{"formula": "Pt₅Ta", "sg": "Cmmm, orthorhombic", "case": "P = 8 GPa", "xc": "PBEsol", "volume [Å³ per atom]": 14.9}
{"formula": "Ti3SnN2", "sg": "P63/mmc", "xc": "r2SCAN", "energy of formation [eV per atom]": -1.41}
{"formula": "Co3Ir", "sg": "P-6m2", "xc": "HSE06", "remark": "doubtful: the cells may be in different spin or electronic states, so their differences needn't come from the stated change", "net moment [μB per atom]": 1.69}
{"formula": "Cr₇Mo", "sg": "I4/mmm, tetragonal", "xc": "PBEsol", "remark": "without LO-TO splitting", "top optical phonon [cm⁻¹]": 325}
{"formula": "C₄TaV₃", "sg": "Pm3̄m, cubic", "xc": "BEEF-vdW", "density of states within about 0.4 eV of the Fermi level [states/eV per atom]": 0.568, "shear modulus (Hill average) [GPa]": 213.6, "Young's modulus (Hill average) [GPa]": 518.9, "highest zone-centre vibration of the computed cell [cm⁻¹]": 731.6, "energy of mixing from TaC and VC in the Fm-3m structure [meV/atom]": 42.79, "Poisson's ratio (Hill average)": 0.215}
{"formula": "AgCuSb", "sg": "F-43m", "xc": "HSE06", "volume [Å³ per atom]": 19.7}
{"formula": "calcium indium sulfide", "sg": "Fd3̄m, cubic", "xc": "r²SCAN+D3(BJ)-ATM", "mean electronic relative permittivity": 5.417, "long-wavelength refractive index (mean over directions)": 2.328, "birefringence (extraordinary less ordinary index)": 0.000}
{"formula": "AlIn3P4", "sg": "Pm-3m", "xc": "r2SCAN", "density of states within about 0.2 eV of the Fermi level [states/eV per atom]": 0.509}
{"formula": "Cu2CoCrO4", "sg": "C2/m", "case": "-2.4% biaxial strain in the (001) plane", "xc": "HISS", "volume [Å³ per atom]": 9.9}
{"formula": "Mn3PtC", "sg": "P-4m2", "xc": "PBEsol+DMFT", "largest lasting moment of a d shell in the paramagnet [μB]": 2.437, "largest instantaneous moment of a d shell [μB]": 2.932}
{"formula": "BrI₅IrLiRb₂", "sg": "Cm, monoclinic", "xc": "PET-OMAD-S (machine-learned potential)", "energy of formation [eV per atom]": -1.05}
{"formula": "AlBa₂InO₅", "sg": "Imma, orthorhombic", "xc": "PBEsol", "elastic Debye temperature [K]": 411.4}